Q³ α-cristobalite SiO2(101) surface (4.9 SiOH nm⁻²), band of the bend of OH bonded to Si (the highest in wavenumber of 3 such; one mode per cell) at the reacting site before the step Mg-O-H* + HfCl4 → Mg-O-HfCl3* + HCl (earlier: MgCp2 binds at O-H and loses Cp as CpH, then H2O replaces the grafted group's Cp with OH, releasing CpH), slab model with a cell area of 1.6 nm² by r2SCAN+rVV10 (remark: such values missed their lab check in r2SCAN+rVV10; other bonds also changed, which the equation doesn't show) → vibrational frequency in the harmonic approximation 1050 cm⁻¹
amorphous InGaZnO_x (In/Ga/Zn molar ratio 1/3/6), O atom (bonded to 1 Ga and 3 Zn; 3.45 Å from the defect) at interstitial H (charge -1; as a hydroxyl; nearest metals Zn at 2.6 Å, Zn at 2.7 Å, Zn at 2.9 Å, Ga at 3.0 Å and In at 3.2 Å) by r²SCAN (remark: such values missed their lab check; a learned potential made the glass; it may ionize in a larger cell; metals trap two of the electrons, and in HSE06 such forms are almost never as stable as charge +1) → electric quadrupole coupling constant C_Q of the O-17 nucleus -1.88 MHz, η (EFG) 0.57
rutile titania (P42/mnm, tetragonal), aluminum-on-titanium substitution, N↑ − N↓ equivalent to 2 μB at q = +1 and 1 μB at q = 0 by HISS (remark: depends on the cell's size; the host also self-traps holes; such values missed their lab check) → vertical valence-band-to-defect transition energy, initial charge +1 2.50 eV
adsorbate-free Cu(100), gain peak (mostly the antisymmetric C-H stretch of CH3 bonded to Si; the higher in wavenumber of 2 such) in the infrared difference spectrum (after less before, reacting groups only, field normal to the surface, 20 cm-1 line width) of the step SiMe3(NMe2) → SiMe3* + NMe2*, slab model with a cell area of 1.0 nm² by r2SCAN+rVV10 (remark: not checked against measurements; the product may have lower forms) → infrared intensity per cell of a single line as high as the gain peak 9.0 km/mol
cubic scandia (Ia-3, cubic), zirconium-on-scandium substitution, Sc site surrounded by 6 O atoms averaging 2.12 Å away, m_tot(q = +1) = 0 μB, m_tot(q = 0) = 1 μB by DD-r2SCAN (remark: one charge is never the lowest (negative U)) → mass-weighted structural difference ΔQ = (Σ mi ΔR_i²)^½ between charge states +1 and 0 2.42 amu^½ Å, largest atom displacement on changing charge state, +1/0 0.17 Å
NH3 on Rh(211) with 2.8 preadsorbed CH2CHCH2 per nm², periodic surface cell of 1.07 square nanometres by RPBE//rev-vdW-DF2 (remark: the same calculation in rev-vdW-DF2 missed its lab check on clean surfaces) → E_ads (negative if bound) -0.19 eV, change in adsorption energy relative to the clean surface (positive = weaker binding) 0.52 eV
4H-silicon carbide, sulfur-on-carbon substitution neighboring a titanium-on-silicon substitution, 4H polytype, charge +1, spin 1/2, on the quasi-cubic site of C and the quasi-cubic site of Si, about Cs symmetry, nucleus: Ti with 4 C at 1.97 to 2.40 Å, 1 S at 2.39 Å and 1 Si at 2.64 Å, part of the defect and with the most spin by PBEsol on HSE06 geometries (remark: not checked against measurements; not fully relaxed) → ⁴⁷Ti quadrupolar coupling constant 42.8 MHz
amorphous-phase InGaZnO4, O atom (bonded to 2 In and 1 Ga; 3.07 Å from the defect) at interstitial H (charge -1; as a hydroxyl; nearest metals Ga at 2.6 Å, Ga at 2.7 Å, In at 2.9 Å, Ga at 3.0 Å and Ga at 3.4 Å) by LAK on r2SCAN geometries (remark: such values missed their lab check; a learned potential made the glass; metals trap two of the electrons, and in HSE06 such forms are almost never as stable as charge +1; includes a lasting rearrangement of the glass) → electric quadrupole coupling constant C_Q of the O-17 nucleus 4.75 MHz
Ge-H bond breaking of Ge(GeH3)3-H, modeling germanium, by water with the help of NH3 in aqueous medium, direct mechanism with no adduct intermediate, 3 additional explicit waters, etchant concentration 1 mol/L by ωB97M-V/SMD//B3LYP-D4 (remark: this method missed its lab check; ωB97M-V's barriers for Ge and SiGe are far above those from measured etch rates) → gas-phase electronic component of the free-energy barrier at 25 °C 158.1 kJ/mol, ΔΔG‡_solv (continuum model, 25 °C) -53.4 kJ/mol, ZPE correction to the activation free energy at 25 °C -8.4 kJ/mol, thermal correction to ΔH‡ at 25 °C (ZPE not included) 1.2 kJ/mol, activation entropy term −TΔS‡ at 25 °C 52.7 kJ/mol
HfO2(-111) (monoclinic, fluorinated, F coverage 18.3 nm⁻²), surface Hf atom (bonded to 5 F and 2 O, and to Cl of the adsorbate; 1.1 Å below the adsorbate-free surface's top heavy atom) beside intact adsorbed AlCl3, coverage 0.76 × 10¹⁴ cm⁻² by PBEsol ΔSCF on r2SCAN+rVV10 geometries (remark: its lab check passed, but had no case like this; the surface is metastable, as it has a lower form; its calibration, in a metal, may not carry over; a bond of the surface opens; less sure, as electrons probably drifted into a level that the hole pulls down; less sure for a transition metal in a compound) → Hf 4f7/2 core-level binding energy (CLBE, from the surface's pre-adsorption vacuum level, aligned to one measured peak) 25.27 eV
germanium (Fd-3m, cubic), Bi substituting for Ge at the 90° Shockley partial, Burgers vector 1/6⟨112⟩, line along ⟨110⟩, glide plane (111), core structure: glide set, with the double-period reconstruction, one defect per 16.1 Å of line by r²SCAN (remark: this method missed its lab check in Si) → defect–dislocation binding energy for q = +1, positive for attraction 0.39 eV
cobalt (P63/mmc, hexagonal), sulfur diffusing interstitially, spin-polarized (FM), fast direction parallel to the (001) plane, under 1 bar of S2, treating the solution as dilute with no phase precipitation by PBEsol + harmonic transition-state theory on rescaled RPBE geometries and vibrations (remark: not checked against measurements) → base-10 logarithm of the permeability in atoms per meter per second at 100 °C -10.3, base-10 logarithm of the permeability in atoms per meter per second at 400 °C 2.4, base-10 logarithm of the permeability in atoms per meter per second at 800 °C 8.4
amorphous In-Zn-O with In:Zn = 1:3, Zn atom (bonded to 4 O; 2.67 Å from the defect) at interstitial H (charge -1; as a hydroxyl; nearest metals Zn at 2.5 Å, Zn at 2.6 Å, Zn at 2.7 Å, Zn at 2.7 Å and In at 2.9 Å) by HSE06 on r2SCAN geometries (remark: such values missed their lab check; a learned potential made the glass; it may ionize in a larger cell; metals trap two of the electrons, and in HSE06 such forms are almost never as stable as charge +1; includes a lasting rearrangement of the glass) → QCC C_Q for Zn-67 11.5 MHz
wurtzite beryllia, fluorine-on-oxygen substitution neighboring a vacant beryllium site, charge -1, atom: Be with 3 O at 1.60 to 1.63 Å and 1 F at 1.68 Å, 1.7 Å from the defect by r²SCAN → Be Bader charge q (ground state) 1.73 e, change in Be Bader charge relative to the perfect crystal 0.01 e
Mo3Al (Pm-3n, cubic), vacancy-mediated magnesium diffusion, occupying the Mo lattice site, associated with a missing Mo atom by r²SCAN (remark: this method missed its lab check; an upper bound) → extrinsic diffusion activation energy (fixed vacancy concentration) 2.79 eV
iron atom replacing tellurium in a free-standing 2H-MoTe2 monolayer by HSE (remark: a hybrid suits the metal reservoir poorly; a lower bound, as the guest's own compounds aren't counted; not checked against measurements) → neutral dopant formation energy in Mo-rich conditions with bcc Fe as the dopant reference 2.15 eV, neutral dopant formation energy in Te-rich conditions with bcc Fe as the dopant reference 2.65 eV